monoclinic YInI6 (C2, no. 5) was studied in DFT-r2SCAN (remark: doubtful: it includes the strain energy of another functional's geometry), where its E_form equals -1.3 eV/atom.

hexagonal Sc3Si5 (P-62m, no. 189) was studied in DFT-PBEsol, where its E_form equals -0.7 eV/atom. As measured, Sc3Si5 (AlB2 type, P6/mmm) has a formation enthalpy of -569 kJ/mol (298 K).